Simulation summary

DD-r²SCAN run on ordered Hf0.5Zr0.5O2 (Pc, No. 7), oxygen-site carbon, initial O site with Hf×2, Zr×2 at ⟨d⟩ = 2.19 Å, final O site after gaining an electron with Hf×2, Zr×2 at ⟨d⟩ = 2.19 Å, spin moment 0 μB at q = +4, 1 μB at q = +3, metastable configuration for q = +3 (remark: it has rearranged away from the named sites) finished: trap level Et − Ev (4+/3+) = 4.63 eV, trap depth Ec − Et (4+/3+) = 1.70 eV
HSE06 run on diamond cubic Si (Fd-3m, No. 227), substitutional platinum next to substitutional sulfur, total spin moment of 0 μB in the +2 charge state and 1 μB in the +1 charge state finished: trap level Et − Ev (2+/1+) = 0.29 eV, trap depth Ec − Et (2+/1+) = 0.85 eV
DD-r²SCAN run on Ga1 In1 O4 Zn1 (P2/m, No. 10), zinc-site lithium next to a fluorine interstitial, ordered cation arrangement, net magnetization 1 μB (q = -1), 0 μB (q = -2) (remark: the pair isn't bound at some charges) finished: trap level Et − Ev (1-/2-) = 2.15 eV, trap depth Ec − Et (1-/2-) = 1.93 eV
HISS run on bixbyite In2O3, oxygen-site arsenic, total magnetic moment 0 μB for q = +5 and 1 μB for q = +4, metastable configuration at q = +5 (remark: it has rearranged away from the named sites; one charge is never the lowest (negative U); an unsure charge correction; this method missed its lab check) finished: trap level Et − Ev (5+/4+) = 2.20 eV, trap depth Ec − Et (5+/4+) = 1.35 eV
HISS run on baddeleyite-type HfO2, iron interstitial, total spin moment of 4 μB in the +2 charge state and 3 μB in the +1 charge state (remark: this method missed its lab check) finished: trap level Et − Ev (2+/1+) = 4.09 eV, trap depth Ec − Et (2+/1+) = 2.48 eV
r²SCAN with HSE06 band edges run on cubic Y2O3 (Ia-3), Ir on Y's site, on the 8a site with 6 O neighbours at a mean 2.28 Å (remark: spin-orbit coupling matters here, and is left out; less sure for a partly filled d or f shell; an unsure finite-size correction; the carriers may be the host's own; a charge may not be stable; the host's gap may be too narrow) finished: trap level Et − Ev (3-/4-) = 5.13 eV, trap depth Ec − Et (3-/4-) = 0.53 eV
r²SCAN+rVV10 with spin–orbit coupling run on Si_Mo–V_S complex in free-standing monolayer 2H-MoS2 (remark: such values missed their lab check) finished: trap level Et − Ev (1-/2-) = 2.31 eV, trap depth Ec − Et (1-/2-) = -0.58 eV, (-1/-2) charge transition level relative to the vacuum level = -3.81 eV
HISS run on α-Al2O3, aluminum-site vanadium, total spin moment of 1 μB in the +1 charge state and 2 μB in the 0 charge state (remark: this method missed its lab check) finished: trap level Et − Ev (1+/0) = 2.87 eV, trap depth Ec − Et (1+/0) = 6.57 eV
HSE06 run on LiNbO3-type LiTaO3, carbon interstitial (remark: a lower state may be missing; the host's gap is unsure; this method missed its lab check) finished: trap level Et − Ev (4+/0) = 4.00 eV, trap depth Ec − Et (4+/0) = 1.42 eV
r²SCAN with HSE06 band edges run on Ca1 F2 (Fm-3m, No. 225), fluorine-site bromine (remark: an unsure finite-size correction; a charge may not be stable; the host's gap may be too narrow) finished: trap level Et − Ev (2+/1+) = 2.05 eV, trap depth Ec − Et (2+/1+) = 7.40 eV
DD-r²SCAN run on Hf1 O4 Si1 (I41/amd, No. 141), silicon-site phosphorus next to hafnium-site titanium, most stable geometry for each charge state (remark: not checked against measurements) finished: trap level Et − Ev (1+/0) = 3.91 eV, rate of change with pressure of ET − EV for the (+1/0) level = 32 meV/GPa, d[EC − ε(+1/0)]/dP = -8 meV/GPa
r²SCAN run on diamond (C), substitutional beryllium next to substitutional silicon, most stable geometry for each charge state finished: trap level Et − Ev (0/1-) = 3.25 eV, rate of change with pressure of ET − EV for the (0/-1) level = 16 meV/GPa, d[EC − ε(0/-1)]/dP = -11 meV/GPa
r²SCAN+rVV10 with spin–orbit coupling run on Se_S point defect in unsupported puckered 2D GeS (remark: depends on the cell's size; such values missed their lab check) finished: trap level Et − Ev (1+/0) = -0.99 eV, trap depth Ec − Et (1+/0) = 2.95 eV, (+1/0) charge transition level relative to the vacuum level = -6.33 eV
HSE06 run on 4H-SiC, carbon-site boron next to silicon-site magnesium, on a hexagonal Si lattice site and a quasi-cubic C lattice site, total spin moment 1 μB in the 0 charge state and 0 μB in the -1 charge state (remark: one charge is never the lowest (negative U)) finished: trap level Et − Ev (0/1-) = 0.65 eV, trap depth Ec − Et (0/1-) = 2.49 eV
DD-r²SCAN run on zinc-blende GaP, gallium-site molybdenum, total spin moment of 1 μB in the 0 charge state and 0 μB in the -1 charge state finished: trap level Et − Ev (0/1-) = 1.48 eV, trap depth Ec − Et (0/1-) = 0.87 eV
HISS run on wurtzite AlN, nitrogen-site oxygen next to a hydrogen interstitial, total magnetic moment 0 μB for q = +2 and 1 μB for q = +1, metastable configuration at q = +2 (remark: one charge is never the lowest (negative U); the pair isn't bound at some charges; this method missed its lab check) finished: trap level Et − Ev (2+/1+) = 3.96 eV, trap depth Ec − Et (2+/1+) = 2.66 eV